Simulation summary

Compound; System; Method; Remark; Result
β-Si3N4(0001) with 6.0 NH2 and 6.0 NH per nm²; "N atom (in C10H24N3W; bonded to C and W; one of 2 alike) of the adsorbed product of the step N-H* + W(NtBu)2(NMe2)2 → N-W(NtBu)2(NMe2)* + HNMe2, coverage 0.67 per nm²"; r2SCAN on r2SCAN+rVV10 geometries; the product may have lower forms; "Bader charge of N (ground state) -1.22 e; Bader charge of N (with the core hole, counting its charge) -1.13 e; adsorbate's gain of Bader electrons with the core hole (which overstates the charge transfer) 0.20; range of the initial-state N 1s shifts over the like atoms (highest less lowest) 0.11 eV"
α-cristobalite SiO2(101) surface with 4.9 single silanol groups per nm²; "N atom (in C12H34HfN4; bonded to H, 2 C and Hf; donating an H bond to O; N-C 1.48 to 1.49 Å, N-Hf 2.41 Å) of reacted Hf(NEtMe)4 (turned into C12H34HfN4 (with H2 from the slab, on O)), 0.61 nm⁻² coverage"; r2SCAN on r2SCAN+rVV10 geometries; other products may be lower; "Bader charge of N (ground state) -1.24 e; Bader charge of N (with the core hole, counting its charge) -1.23 e; adsorbate's gain of Bader electrons with the core hole (which overstates the charge transfer) 0.08"
clean Cu(111); N atom (bonded to 2 F, and to 2 Cu of the surface) of intact adsorbed NF2, 1.14 nm⁻² coverage; r2SCAN on r2SCAN+rVV10 geometries; -; "Bader charge of N (ground state) 0.07 e; Bader charge of N (with the core hole, counting its charge) -0.11 e; adsorbate's gain of Bader electrons with the core hole (which overstates the charge transfer) 0.88"
NH2/H-terminated AlN(10-10) (one NH2 on each top-layer Al, one H on each top-layer N); "N atom (in C3H9AlNO; bonded to 2 H and Al; accepting an H bond from N, donating an H bond to N) of the adsorbed product of the step N-AlMe(OiPr)* + NH3 → N-Al(NH2)(OiPr)* + CH4 (earlier: AlMe2(OiPr) monomer binds at N-H and loses Me as CH4), 1.08 nm⁻² coverage"; r2SCAN on r2SCAN+rVV10 geometries; the product may have lower forms; "Bader charge of N (ground state) -1.63 e; Bader charge of N (with the core hole, counting its charge) -1.41 e; adsorbate's gain of Bader electrons with the core hole (which overstates the charge transfer) 0.19"
sinoite (disilicon dinitride oxide); O–vacancy defect pair (O(N)–V(Si)), net charge -3 e; r2SCAN; -; "Bader charge of N (one atom 3.4 Å from the defect's centre) -2.31 e; Bader charge of N (one atom 3.6 Å from the defect's centre) -2.31 e; Bader charge of Si (one atom 3.6 Å from the defect's centre) 3.11 e; Bader charge of Si (one atom 3.7 Å from the defect's centre) 3.11 e; Bader charge of Si (one atom 3.8 Å from the defect's centre) 3.11 e; Bader charge of Si (one atom 4.2 Å from the defect's centre) 3.11 e"
O-covered Ir(111) (0.25 ML, fcc sites, 2×2); "N atom (bonded to 2 C and Zr; one of 2 alike) of intact adsorbed Zr(NMe2)4, 0.98 nm⁻² coverage"; r2SCAN on r2SCAN+rVV10 geometries; -; "Bader charge of N (ground state) -1.29 e; Bader charge of N (with the core hole, counting its charge) -1.20 e; adsorbate's gain of Bader electrons with the core hole (which overstates the charge transfer) 0.57; range of the initial-state N 1s shifts over the like atoms (highest less lowest) 0.07 eV"
(111) surface of TiN with a full oxygen overlayer where the next nitrogen layer would lie and hydrogen on every third oxygen atom; "N atom (in C8H27MoN4; bonded to H, 2 C and Mo; donating 2 H bonds to O; one of 3 alike) of reacted Mo(NMe2)4 (turned into C8H27MoN4 (with H3 from the slab, on O)), 1.08 nm⁻² coverage"; r2SCAN on r2SCAN+rVV10 geometries; "an idealized termination; other products may be lower"; "Bader charge of N (ground state) -1.18 e; range of the initial-state N 1s shifts over the like atoms (highest less lowest) 0.17 eV"
GaN (gallium nitride); substitutional Sb on the Ga site (Sb(Ga)), charge +2, atom: N with 1 Sb at 1.99 Å and 3 Ga at 2.01 to 2.02 Å, 2.0 Å from the defect; r2SCAN; -; "Bader charge of N (ground state) -1.57 e; change in the Bader charge of N (from the perfect crystal) 0.04 e"
a-Al2O3 with OH coverage of 7.2 nm⁻²; "N atom (in C6H19AlN3; bonded to 2 C and Al; accepting an H bond from O) of reacted Al(NMe2)3 (turned into C6H19AlN3 (with H from the slab, on Al and O)), 0.90 nm⁻² coverage"; r2SCAN on r2SCAN+rVV10 geometries; "one small patch, and a learned potential made the glass; the surface is metastable, as it has a lower form; other products may be lower"; "Bader charge of N (ground state) -1.48 e; Bader charge of N (with the core hole, counting its charge) -1.30 e; adsorbate's gain of Bader electrons with the core hole (which overstates the charge transfer) 0.12"
amorphous Ta2O5 with 4.7 OH per nm²; "N atom (in C6H18N3Ti; bonded to 2 C and Ti; accepting an H bond from O; one of 3 alike) of the adsorbed product of the step O-H* + Ti(NMe2)4 → O-Ti(NMe2)3* + HNMe2, coverage 0.79 per nm²"; r2SCAN on r2SCAN+rVV10 geometries; "one small patch, and a learned potential made the glass; the surface is metastable, as it has a lower form; the product may have lower forms"; "Bader charge of N (ground state) -1.25 e; Bader charge of N (with the core hole, counting its charge) -1.20 e; adsorbate's gain of Bader electrons with the core hole (which overstates the charge transfer) 0.18; range of the initial-state N 1s shifts over the like atoms (highest less lowest) 0.37 eV"
hydroxylated monoclinic HfO2(-111), with 2.3 terminal OH and 2.3 bridging OH per nm²; "N atom (bonded to 3 C; one of 2 alike) of intact adsorbed 1,3-dimethylimidazol-2-ylidene, coverage 0.76 per nm²"; r2SCAN on r2SCAN+rVV10 geometries; -; "Bader charge of N (ground state) -1.33 e; Bader charge of N (with the core hole, counting its charge) -1.21 e; adsorbate's gain of Bader electrons with the core hole (which overstates the charge transfer) 0.15"
clean NiSi(010) surface (indexed in Pnma with b as the shortest axis); N atom (bonded to N, and to Si and Ni of the surface) of intact adsorbed N2O, 0.89 nm⁻² coverage; r2SCAN on r2SCAN+rVV10 geometries; "the thin slab distorts; the surface is metastable, as it has a lower form; at best metastable, as a reacted form is lower; a bond of the surface opens"; "Bader charge of N (ground state) -0.93 e; Bader charge of N (with the core hole, counting its charge) -1.01 e; adsorbate's gain of Bader electrons with the core hole (which overstates the charge transfer) 0.90"